| Formula | Symmetry | Theory | Result |
|---|---|---|---|
| monoclinic FeTi(PO₄)₂ | P2₁/m, No. 11 | r2SCAN+U | energy of formation -2.57 eV per atom |
| Ni4ZnSn | C2/m | r2SCAN | absorption of a small sphere in water (400 to 700 nm) 23 μm²/μm³; absorption of a small sphere in water (700 to 1350 nm) 5.8 μm²/μm³ |